[DFT-r2SCAN] Rb₂KPuO₅ [Immm, No. 71]: sizes of spin moments (with spin-orbit coupling, Pu) = 1.02 μB